According to r2SCAN+rVV10, an In atom (in C2H6In; bonded to 2 C, and to Ge of the surface) of reacted InMe3 (split into C2H6In (on Ge) and CH3 (on Ge)) on clean Ge(100)-p(2×2) with buckled dimers (adsorbate coverage of 0.78 per nm²) (remark: other products may be lower) has a bond length d(In-C) of 2.17 Å, an In–Ge(surf) bond length of 2.60 Å and a height h above the top non-H atom of the adsorbate-free slab of 1.5 Å. According to r2SCAN+rVV10, an In atom (in CH3In; bonded to C, and to 2 Ru and 2 Al of the surface) of reacted InMe3 (split into CH3In (on Al and Ru) and 2 × CH3 (on Al and Ru)) on bare RuAl(110) (coverage 1.00 per nm²) (remark: other products may be lower) has a bond length d(In-C) of 2.15 Å, a shortest adsorbate–surface In–Ru distance of 2.62 Å, a d_max(In–Ru) to the surface of 2.69 Å, a shortest adsorbate–surface In–Al distance of 2.98 Å, a d_max(In–Al) to the surface of 3.02 Å and a height h above the top non-H atom of the adsorbate-free slab of 2.1 Å.